Computed values

- loss of one F atom from adsorbed Al(CH₃)₂ClF to the surface, forming Al(CH₃)₂Cl* and F*, on Al-terminated RuAl(100): harmonic transition-state theory on RPBE//rev-vdW-DF2 200 °C forward rate constant, log10(k/s⁻¹) 3.2, 300 °C forward rate constant, log10(k/s⁻¹) 4.5, 400 °C forward rate constant, log10(k/s⁻¹) 5.5, log10(k_rev/s⁻¹) at 300 °C, per site at unit coverages 8.9
- SiClCH₃* dissociation to SiCH₃* + Cl* at the (111) surface of iridium: harmonic transition-state theory on r²SCAN+rVV10//rev-vdW-DF2 (remark: the same calculation in rev-vdW-DF2 missed its lab check on barriers) 200 °C forward rate constant, log10(k/s⁻¹) 11.3, 300 °C forward rate constant, log10(k/s⁻¹) 11.6, 400 °C forward rate constant, log10(k/s⁻¹) 11.8, log10(k_rev/s⁻¹) at 300 °C, per site at unit coverages 8.4
- SiBrI(ads) → SiBr(ads) + I(ads) on Si-terminated tetragonal MoSi₂(112): harmonic transition-state theory on rev-vdW-DF2 (remark: this method missed its lab check on barriers) 200 °C forward rate constant, log10(k/s⁻¹) 11.7, 300 °C forward rate constant, log10(k/s⁻¹) 11.8, 400 °C forward rate constant, log10(k/s⁻¹) 11.9
- the reaction MoO2(CH3)Br* + H* → MoO2Br* + CH4* on Mo(110): harmonic transition-state theory on optB88-vdW//rev-vdW-DF2 (remark: the same calculation in rev-vdW-DF2 missed its lab check on barriers; only an estimate, as no saddle converged) log10(kf/s⁻¹) at 200 °C, per site at unit coverages -3.2, log10(kf/s⁻¹) at 300 °C, per site at unit coverages -0.2, log10(kf/s⁻¹) at 400 °C, per site at unit coverages 1.9, log10(k_rev/s⁻¹) at 300 °C, per site at unit coverages 0.4
- the reaction CH3CH2CHC* → CH3CHCHC* + H* on Al-terminated θ-CuAl2(001): harmonic transition-state theory on optB88-vdW//rev-vdW-DF2 (remark: the same calculation in rev-vdW-DF2 missed its lab check on barriers) 200 °C forward rate constant, log10(k/s⁻¹) 5.0, 300 °C forward rate constant, log10(k/s⁻¹) 6.3, 400 °C forward rate constant, log10(k/s⁻¹) 7.3, log10(k_rev/s⁻¹) at 300 °C, per site at unit coverages 6.6
- cyclo[C(CHCH₃)CHCHCHCH]* → cyclo[C(CHCH₂)CHCHCHCH]* + H* on Si-terminated IrSi(011) (b < a < c): harmonic transition-state theory on rev-vdW-DF2 (remark: this method missed its lab check on barriers) 200 °C forward rate constant, log10(k/s⁻¹) 1.8, 300 °C forward rate constant, log10(k/s⁻¹) 3.7, 400 °C forward rate constant, log10(k/s⁻¹) 5.1, log10(k_rev/s⁻¹) at 300 °C, per site at unit coverages 5.7, log10 of the reaction probability per incident gas molecule at 300 °C 0.0
- Pt(CH₃)₃ dissociation into Pt(CH₃)₂ and CH₃ on the Si-terminated (011) surface of PtSi (lattice axes b < a < c): harmonic transition-state theory on optB88-vdW//rev-vdW-DF2 (remark: the same calculation in rev-vdW-DF2 missed its lab check on barriers; no saddle was found on the path) 200 °C forward rate constant, log10(k/s⁻¹) 13.0, 300 °C forward rate constant, log10(k/s⁻¹) 13.1, 400 °C forward rate constant, log10(k/s⁻¹) 13.1
- H atom transfer from adsorbed CH₂CH to the Si-terminated C54-TiSi₂(111) surface, leaving C₂H₂*: harmonic transition-state theory on RPBE//rev-vdW-DF2 200 °C forward rate constant, log10(k/s⁻¹) 6.4, 300 °C forward rate constant, log10(k/s⁻¹) 7.6, 400 °C forward rate constant, log10(k/s⁻¹) 8.4, log10(k_rev/s⁻¹) at 300 °C, per site at unit coverages 7.3
- reaction cyclo[C(C)CCC(CC)CHCH]* → cyclo[C(C)CCC(C)CHCH]* + C* on Ru(10-15): harmonic transition-state theory on r²SCAN+rVV10//rev-vdW-DF2 (remark: the same calculation in rev-vdW-DF2 missed its lab check on barriers) 200 °C forward rate constant, log10(k/s⁻¹) -5.1, 300 °C forward rate constant, log10(k/s⁻¹) -1.9, 400 °C forward rate constant, log10(k/s⁻¹) 0.3, log10(k_rev/s⁻¹) at 300 °C, per site at unit coverages -2.6
- the reaction CH3CHCHC* → CH2CHCHC* + H* on Al/Ir-terminated IrAl(110): harmonic transition-state theory on rev-vdW-DF2 (remark: this method missed its lab check on barriers) 200 °C forward rate constant, log10(k/s⁻¹) 8.1, 300 °C forward rate constant, log10(k/s⁻¹) 9.0, 400 °C forward rate constant, log10(k/s⁻¹) 9.7, log10(k_rev/s⁻¹) at 300 °C, per site at unit coverages 4.8
- dissociation of SiHN(C(CH₃)(NCH₃))(CH₃)* into Me-amd* and SiH* on Ni(111), Me-amd: N,N'-dimethylacetamidinate: harmonic transition-state theory on rev-vdW-DF2 (remark: this method missed its lab check on barriers) 200 °C forward rate constant, log10(k/s⁻¹) 11.0, 300 °C forward rate constant, log10(k/s⁻¹) 11.4, 400 °C forward rate constant, log10(k/s⁻¹) 11.6, log10(k_rev/s⁻¹) at 300 °C, per site at unit coverages 10.3
- the reaction Mo(CH3C(CH2)(CH3)N)* → Mo* + CH3C(CH2)(CH3)N* on Mo/N-terminated β-Mo2N(001): harmonic transition-state theory on optB88-vdW//rev-vdW-DF2 (remark: the same calculation in rev-vdW-DF2 missed its lab check on barriers; the barrier may be too low, as DFT didn't follow the whole path) 200 °C forward rate constant, log10(k/s⁻¹) 2.9, 300 °C forward rate constant, log10(k/s⁻¹) 4.7, 400 °C forward rate constant, log10(k/s⁻¹) 5.9, log10(k_rev/s⁻¹) at 300 °C, per site at unit coverages 6.6
- the reaction SiClI2* → SiClI* + I* on Ni-terminated δ-Ni2Si(100) (axes b < a < c): harmonic transition-state theory on RPBE//rev-vdW-DF2 (remark: a bond is so stretched that an adsorbate may be little more than its pieces; the path may not begin at the reactant's pose; no saddle was found on the path) 200 °C forward rate constant, log10(k/s⁻¹) 13.0, 300 °C forward rate constant, log10(k/s⁻¹) 13.1, 400 °C forward rate constant, log10(k/s⁻¹) 13.1
- the reaction CCCCC* → CCC* + C2* on Co/Si-terminated CoSi(100): harmonic transition-state theory on rev-vdW-DF2 (remark: this method missed its lab check on barriers) 200 °C forward rate constant, log10(k/s⁻¹) 2.7, 300 °C forward rate constant, log10(k/s⁻¹) 4.5, 400 °C forward rate constant, log10(k/s⁻¹) 5.8, log10(k_rev/s⁻¹) at 300 °C, per site at unit coverages 3.8
- reaction Ni(dmap)* → Ni* + dmap* on Al/Ni-terminated NiAl(110), dmap: 1-dimethylamino-2-propoxide: harmonic transition-state theory on optB88-vdW//rev-vdW-DF2 (remark: the same calculation in rev-vdW-DF2 missed its lab check on barriers) 200 °C forward rate constant, log10(k/s⁻¹) 5.1, 300 °C forward rate constant, log10(k/s⁻¹) 6.5, 400 °C forward rate constant, log10(k/s⁻¹) 7.5, log10(k_rev/s⁻¹) at 300 °C, per site at unit coverages 10.6
- the reaction NH3* + I* → NH2* + HI* on Si-terminated MnP-type RhSi(011) (axes b < a < c): harmonic transition-state theory on RPBE//rev-vdW-DF2 log10(kf/s⁻¹) at 200 °C, per site at unit coverages 2.6, log10(kf/s⁻¹) at 300 °C, per site at unit coverages 4.6, log10(kf/s⁻¹) at 400 °C, per site at unit coverages 6.0, log10(k_rev/s⁻¹) at 300 °C, per site at unit coverages 12.2
- N(CH₃)₂* dissociation to CH₃NCH₂* + H* on the TiN(100) surface exposing both N and Ti: harmonic transition-state theory on rev-vdW-DF2 (remark: this method missed its lab check on barriers; the saddle has no imaginary mode on a rigid slab) 200 °C forward rate constant, log10(k/s⁻¹) 2.9, 300 °C forward rate constant, log10(k/s⁻¹) 4.5, 400 °C forward rate constant, log10(k/s⁻¹) 5.7, log10(k_rev/s⁻¹) at 300 °C, per site at unit coverages 12.5
- Si₂H₆* dissociation to SiH₃SiH₂* + H* at the (111) surface of copper: harmonic transition-state theory on r²SCAN+rVV10//rev-vdW-DF2 (remark: the same calculation in rev-vdW-DF2 missed its lab check on barriers; an adsorbate has partly split; it probably has a faster way to split) 200 °C forward rate constant, log10(k/s⁻¹) 12.8, 300 °C forward rate constant, log10(k/s⁻¹) 13.0, 400 °C forward rate constant, log10(k/s⁻¹) 13.1
- CH₂CC* dissociation to CHCC* + H* on the Al₃Sc(111) surface exposing both Al and Sc: harmonic transition-state theory on r²SCAN+rVV10//rev-vdW-DF2 (remark: the same calculation in rev-vdW-DF2 missed its lab check on barriers) 200 °C forward rate constant, log10(k/s⁻¹) 8.3, 300 °C forward rate constant, log10(k/s⁻¹) 9.0, 400 °C forward rate constant, log10(k/s⁻¹) 9.6, log10(k_rev/s⁻¹) at 300 °C, per site at unit coverages 5.2
- the reaction cyclo[CCHCHCHCHCH]* + O* → cyclo[CCCHCHCHCH]* + OH* on Rh(211): harmonic transition-state theory on rev-vdW-DF2 (remark: this method missed its lab check on barriers) log10(kf/s⁻¹) at 200 °C, per site at unit coverages 1.1, log10(kf/s⁻¹) at 300 °C, per site at unit coverages 3.2, log10(kf/s⁻¹) at 400 °C, per site at unit coverages 4.6, log10(k_rev/s⁻¹) at 300 °C, per site at unit coverages 3.2
- reaction ZrCpCl2* → ZrCl2* + (Cp)* on Si-terminated ZrSi2(021) (axes c < a < b): harmonic transition-state theory on optB88-vdW//rev-vdW-DF2 (remark: the same calculation in rev-vdW-DF2 missed its lab check on barriers; close to its periodic image, so may depend on the cell's size; the barrier may be too low, as DFT didn't follow the whole path; a much lower path may exist) 200 °C forward rate constant, log10(k/s⁻¹) -7.9, 300 °C forward rate constant, log10(k/s⁻¹) -4.3, 400 °C forward rate constant, log10(k/s⁻¹) -1.7, log10(k_rev/s⁻¹) at 300 °C, per site at unit coverages 4.7
- loss of one H atom from adsorbed PH₂ to the surface, forming PH* and H*, on Si-terminated NiSi₂(111): harmonic transition-state theory on RPBE//rev-vdW-DF2 200 °C forward rate constant, log10(k/s⁻¹) 3.3, 300 °C forward rate constant, log10(k/s⁻¹) 4.8, 400 °C forward rate constant, log10(k/s⁻¹) 5.9, log10(k_rev/s⁻¹) at 300 °C, per site at unit coverages 4.6
- Al(C₂H₅)_ads + H_ads → Al_ads + C₂H₆_ads on aluminum-terminated Al₃Ti(110): harmonic transition-state theory on optB88-vdW//rev-vdW-DF2 (remark: the same calculation in rev-vdW-DF2 missed its lab check on barriers) log10(kf/s⁻¹) at 200 °C, per site at unit coverages -5.6, log10(kf/s⁻¹) at 300 °C, per site at unit coverages -2.3, log10(kf/s⁻¹) at 400 °C, per site at unit coverages 0.0, log10(k_rev/s⁻¹) at 300 °C, per site at unit coverages -3.4
- loss of one F atom from adsorbed SiF₃ to the surface, forming SiF₂* and F*, on Si-terminated CoSi₂(111): harmonic transition-state theory on r²SCAN+rVV10//rev-vdW-DF2 (remark: the same calculation in rev-vdW-DF2 missed its lab check on barriers) 200 °C forward rate constant, log10(k/s⁻¹) 5.5, 300 °C forward rate constant, log10(k/s⁻¹) 6.7, 400 °C forward rate constant, log10(k/s⁻¹) 7.6, log10(k_rev/s⁻¹) at 300 °C, per site at unit coverages 10.8
- reaction Ti(CH3CH(CH2)CH3)(CH3)Cl2* → Ti(CH3C(CH2)CH3)(CH3)Cl2* + H* on Al-terminated γ-TiAl(110): harmonic transition-state theory on rev-vdW-DF2 (remark: this method missed its lab check on barriers; further bonds break past the saddle) 200 °C forward rate constant, log10(k/s⁻¹) 4.9, 300 °C forward rate constant, log10(k/s⁻¹) 6.4, 400 °C forward rate constant, log10(k/s⁻¹) 7.4, log10(k_rev/s⁻¹) at 300 °C, per site at unit coverages 6.7
- cyclo[CH(SiH₂)CHCHCHCH](a) → Cp(a) + SiH₂(a) step on a Mo₃Si(110) slab with Si termination: harmonic transition-state theory on optB88-vdW//rev-vdW-DF2 (remark: the same calculation in rev-vdW-DF2 missed its lab check on barriers) 200 °C forward rate constant, log10(k/s⁻¹) 10.6, 300 °C forward rate constant, log10(k/s⁻¹) 11.2, 400 °C forward rate constant, log10(k/s⁻¹) 11.6, log10(k_rev/s⁻¹) at 300 °C, per site at unit coverages 9.8
- the reaction Al(CH3CH(CH2)CH3)3Br* → Al(CH3CH(CH2)CH3)2Br* + CH3CH(CH2)CH3* on Al-terminated Al3Ta(110): harmonic transition-state theory on optB88-vdW//rev-vdW-DF2 (remark: the same calculation in rev-vdW-DF2 missed its lab check on barriers; only an estimate, as no saddle converged) 200 °C forward rate constant, log10(k/s⁻¹) 7.6, 300 °C forward rate constant, log10(k/s⁻¹) 8.5, 400 °C forward rate constant, log10(k/s⁻¹) 9.1, log10(k_rev/s⁻¹) at 300 °C, per site at unit coverages 5.4
- CoI₂* dissociation to CoI* + I* at the (0001) surface of cobalt: harmonic transition-state theory on rev-vdW-DF2 (remark: this method missed its lab check on barriers; no saddle was found on the path) 200 °C forward rate constant, log10(k/s⁻¹) 11.3, 300 °C forward rate constant, log10(k/s⁻¹) 11.7, 400 °C forward rate constant, log10(k/s⁻¹) 12.0, log10(k_rev/s⁻¹) at 300 °C, per site at unit coverages 12.1
- dissociation of Ta(NH₂)F₄* into Ta(NH)F₄* and H* on N-terminated ε-TaN(101̄1): harmonic transition-state theory on r²SCAN+rVV10//rev-vdW-DF2 (remark: the same calculation in rev-vdW-DF2 missed its lab check on barriers) 200 °C forward rate constant, log10(k/s⁻¹) -0.8, 300 °C forward rate constant, log10(k/s⁻¹) 1.5, 400 °C forward rate constant, log10(k/s⁻¹) 3.2, log10(k_rev/s⁻¹) at 300 °C, per site at unit coverages -7.9